First-principles data

With r²SCAN, we obtain for KBa2P5O15 (Pc) (remark: without LO-TO splitting) a top optical phonon of 1288 cm⁻¹.
With r²SCAN+rVV10, we obtain for barium calcium manganese telluride (BaCaMnTe₃) (Pnma) (remark: without LO-TO splitting) a top optical phonon of 224 cm⁻¹.